Computed values

HSE06 predicts that Gd2Zn2Cu (C2/m) has a volume of 21.8 Å³ per atom.
PBEsol predicts that Au2CuSn (P4/mmm) has a lowest optical phonon at the zone centre (negative if imaginary) of 23.42 cm⁻¹.
PET-MAD-S 1.6 (machine-learned potential) predicts that CsTaBr3 (P63/mmc) has a shear modulus (Hill average) of 11.31 GPa, a Young's modulus (Hill average) of 28.74 GPa, an elastic constant C11 of 22.35 GPa, an elastic constant C12 of 11.74 GPa, an elastic constant C13 of 19.11 GPa and an elastic constant C33 of 77.69 GPa.
HSEsol gives Ga3Al5PAs7 (Pm) (+0.8% axial strain in the [001] direction) a calculated smallest direct gap of 1.815 eV.